Simulation summary

PBEsol+DMFT at 600 K, paramagnetic gives V₂Rh₃O₁₀ (space group P4̄2₁m, tetragonal) (double counting: following, bands: pbesol, kelvin: 600) (remark: with its metals' d counts shifted unequally) a mass enhancement by DMFT of 1.38 and an electronic heat capacity coefficient γ by DMFT, per formula unit of 19.0 mJ/(mol K²). r²SCAN+DMFT at 600 K, paramagnetic predicts that Ti₇Ga₂O₆ (space group C2/m, monoclinic) has a mass enhancement by DMFT of 1.24, an electronic heat capacity coefficient γ by DMFT, per formula unit of 16.5 mJ/(mol K²), an instantaneous local moment by DMFT of 1.5 μB, a lasting local moment by DMFT of 0.15 μB and a paramagnet's gap by DMFT of 0.0 eV. r²SCAN+DMFT at 600 K, paramagnetic gives MoTaN (space group P4/nmm, tetragonal) a mass enhancement by DMFT of 1.00, a largest instantaneous local moment along one axis by DMFT of 1.69 μB, a paramagnet's largest lasting local moment along one axis by DMFT of 0.10 μB and a paramagnet's gap by DMFT of 0.0 eV. PBEsol+DMFT at 600 K, paramagnetic gives technetium(VI) oxide (TcO₃) (space group Pnma, orthorhombic) a mass enhancement by DMFT of 1.22, an electronic heat capacity coefficient γ by DMFT, per formula unit of 4.4 mJ/(mol K²), a largest instantaneous local moment along one axis by DMFT of 1.68 μB, a paramagnet's largest lasting local moment along one axis by DMFT of 0.21 μB and a paramagnet's gap by DMFT of 0.0 eV. PBEsol+DMFT at 600 K, paramagnetic gives ScCu₃O₆ (space group Cmmm, orthorhombic) a mass enhancement by DMFT of 1.60, an electronic heat capacity coefficient γ by DMFT, per formula unit of 29.7 mJ/(mol K²), a largest instantaneous local moment along one axis by DMFT of 1.02 μB, a paramagnet's largest lasting local moment along one axis by DMFT of 0.40 μB and a gap of the paramagnet by DMFT of 0.0 eV. PBEsol+DMFT at 600 K with a fixed double counting, paramagnetic predicts that Ca2La4Ni3N6 (space group I4mm) has a mass enhancement by DMFT of 1.92, an electronic heat capacity coefficient γ by DMFT, per formula unit of 46.2 mJ/(mol K²) and a paramagnet's largest lasting local moment along one axis by DMFT of 0.52 μB. r²SCAN+DMFT at 600 K, paramagnetic gives Ba2Ti2O5 (space group P4/mmm) a mass enhancement by DMFT of 1.37, an electronic heat capacity coefficient γ by DMFT, per formula unit of 16.5 mJ/(mol K²), an instantaneous local moment by DMFT of 1.27 μB, a lasting local moment by DMFT of 0.20 μB and a paramagnet's gap by DMFT of 0.0 eV. r²SCAN+DMFT at 600 K, paramagnetic predicts that Hf3TiN2 (space group Amm2) has a mass enhancement by DMFT of 1.05, an electronic heat capacity coefficient γ by DMFT, per formula unit of 6.4 mJ/(mol K²), a largest instantaneous local moment along one axis by DMFT of 1.48 μB, a paramagnet's largest lasting local moment along one axis by DMFT of 0.05 μB and a paramagnet's gap by DMFT of 0.0 eV. r²SCAN+DMFT at 600 K, paramagnetic gives Ti₃Hf₂N₄ (space group P3̄m1, trigonal) a mass enhancement by DMFT of 1.20, an electronic heat capacity coefficient γ by DMFT, per formula unit of 8.7 mJ/(mol K²), a largest instantaneous local moment along one axis by DMFT of 1.50 μB, a paramagnet's largest lasting local moment along one axis by DMFT of 0.10 μB and a paramagnet's gap by DMFT of 0.0 eV. PBEsol+DMFT at 600 K, paramagnetic predicts that VTiSr₂N₄ (space group P4/nmm, tetragonal) has a mass enhancement by DMFT of 3.53, an electronic heat capacity coefficient γ by DMFT, per formula unit of 31.4 mJ/(mol K²), a largest instantaneous local moment along one axis by DMFT of 1.70 μB, a paramagnet's largest lasting local moment along one axis by DMFT of 0.85 μB and a paramagnet's gap by DMFT of 0.0 eV. PBEsol+DMFT at 600 K, paramagnetic predicts that MnNbN (space group P4/nmm) has a mass enhancement by DMFT of 3.86, an electronic heat capacity coefficient γ by DMFT, per formula unit of 44.4 mJ/(mol K²), an instantaneous local moment by DMFT of 2.57 μB, a lasting local moment by DMFT of 1.73 μB and a paramagnet's gap by DMFT of 0.0 eV. PBEsol+DMFT at 600 K, paramagnetic predicts that Ti₃ON₃ (space group I4̄3m, cubic) has a mass enhancement by DMFT of 1.12, an electronic heat capacity coefficient γ by DMFT, per formula unit of 4.4 mJ/(mol K²), an instantaneous local moment by DMFT of 1.32 μB, a lasting local moment by DMFT of 0.05 μB and a paramagnet's gap by DMFT of 0.0 eV.